When Ti on Ga's site next to Zn on Ga's site in beta-Ga2O3 [C2/m] (charge +1, spin 1/2, on the Ga site with 4 O at a mean 1.84 Å and the Ga site with 6 O at a mean 2.00 Å, about C1 symmetry, nucleus: Ga with 4 O at 1.81 to 1.91 Å, 1.91 Å from the atom with the most spin) is calculated with DD-PBE0 on HSE06 geometries (remark: the isotropic part lacks core polarization), the isotropic hf interaction constant a of ⁶⁹Ga is -64.2 MHz and the anisotropic part (A∥ − a_iso)/2 of the ⁶⁹Ga hyperfine interaction is -1.03 MHz.
When the Zn_Ga–Mn_Ga complex in wurtzite gallium(III) nitride (charge -1, spin 2, about Cs symmetry, nucleus: Ga with 4 N at 1.91 to 1.96 Å, 3.17 Å from the atom with the most spin, mean of 2 alike) is calculated with DD-PBE0 on HSE06 geometries (remark: the isotropic part lacks core polarization), the isotropic hf interaction constant a of ⁶⁹Ga is 26.3 MHz and the anisotropic part (A∥ − a_iso)/2 of the ⁶⁹Ga hyperfine interaction is 1.62 MHz.
When the V_As–Zn_Ga complex in zinc blende gallium(III) arsenide [F-43m, no. 216] (charge -1, spin 1/2, about Cs symmetry, nucleus: Ga with 3 As at 2.51 to 2.64 Å and 1 Ga at 2.88 Å, 3.55 Å from the atom with the most spin, mean of 2 alike) is calculated with PBEsol on HSE06 geometries (remark: this charge is never the stable one; the isotropic part lacks core polarization), the isotropic hf interaction constant a of ⁶⁹Ga is 221 MHz and the anisotropic part (A∥ − a_iso)/2 of the ⁶⁹Ga hyperfine interaction is 6.21 MHz.
We ran PBEsol on HSE06 geometries on Cd on Ga's site next to interstitial H in zinc-blende GaP [F-43m] (charge -1, spin 1/2, about C3v symmetry, nucleus: Ga with 4 P at 2.34 to 2.36 Å, 4.89 Å from the atom with the most spin, mean of 3 alike) (remark: this charge is never the stable one; the isotropic part lacks core polarization) and found that its isotropic hf interaction constant a of ⁶⁹Ga is 45.8 MHz and its anisotropic part (A∥ − a_iso)/2 of the ⁶⁹Ga hyperfine interaction is 0.78 MHz.